formula & system & method & remark & (+2/+1) charge transition level above the VBM of ZnO [eV] & (+1/0) charge transition level above the VBM of ZnO [eV] \\
\hline
V_O+N near the a-Al$_2$O$_3$/ZnO(11$\bar{2}$0) interface & at a depth of 0.5 Å in the ZnO from interface 1 & TASK & one site in one model; one charge is only metastable; the same calculation in HSE06 missed its lab check & -0.32 & -0.45 \\